Q: What does rev-vdW-DF2 give for the band of the O-H stretch of weakly hydrogen-bonded OH bonded to Si (the lower in wavenumber of 2 such; one mode per cell) at the reacting site before the step O-H* + SiH3(NiPr2) → O-SiH3* + HNiPr2 on α-cristobalite SiO<sub>2</sub>(101) surface with 4.9 single silanol groups per nm² (1.6 nm² cell) (remark: not checked against measurements)?
A: The integrated IR absorption intensity per cell, polarised along the surface normal is 17 km/mol.